silicon, Be on a lattice site, charge -2, Td symmetry, local vibrational mode: the only one, 3-fold degenerate; PBEsol at r2SCAN's lattice; harmonic vibrational frequency (64-site supercell, single k-point) 610 cm⁻¹
a Si dangling bond (backed by two N and one O) near the interface of Si4O5N2 on Si(001), 1.9 Å into the amorphous Si4O5N2 from interface 1, total charge +1, reaction: Si-H + H on an anion → bare Si + H2; HISS + transition-state theory with a kT/h prefactor (remark: one path at one site in one model; the bonds that change differ from those named; not checked against measurements); log10 of the ZPE-corrected reverse rate constant in s⁻¹ at 125 °C -2.8; log10 of the ZPE-corrected reverse rate constant in s⁻¹ at 400 °C 3.9
amorphous InGaZnO4 of low density (5.24 g/cm³), H on metal at an O vacancy holding one H (charge +1); HSE06 on r2SCAN geometries (remark: such values missed their lab check, which had only other elements; a learned potential made the glass; some sites aren't minima in HSE06; some sites include a lasting rearrangement of the glass); mean abs(C_Q) for ²H over 24 sites 0.070 MHz; smallest ²H NMR quadrupolar coupling magnitude C_Q in a set of 24 sites 0.045 MHz; largest ²H NMR quadrupolar coupling magnitude C_Q in a set of 24 sites 0.097 MHz; variability (1 SD) in the magnitude of the ²H QCC (C_Q) across 24 sites 0.015 MHz; size of the quadrupole coupling C_Q of ²H (mean over the 4 sites where it's bonded to 1 Ga) 0.074 MHz; size of the quadrupole coupling C_Q of ²H (mean over the 3 sites where it's bonded to 2 Ga) 0.076 MHz
triply charged cation [Ru(C₂H₄N₄)(H₂O)₅]³⁺ in water, octahedral, doublet, ligand bound by 1 ring N, protonated at ring N; ligand, in any protonation state: 3-amino-1,2,4-triazole; B3LYP-D4/C-PCM with no outer waters; highest harmonic vibrational frequency 3788 cm⁻¹